DFT results

A neutral vacancy on the iodine sublattice in Ba₂CN₂BrI (Cm) (28-atom simulation cell) was studied in DFT (PBEsol), where its calculated largest gap near EF equals 2.632 eV and its calculated occupied-unoccupied gap equals 0.387 eV.

The (110) surface of LaYPdCu (F-43m) (5.0 Å film) was studied in optPBE-vdW, where its DOS near EF (about ±0.2 eV) equals 1.024 states/eV per atom.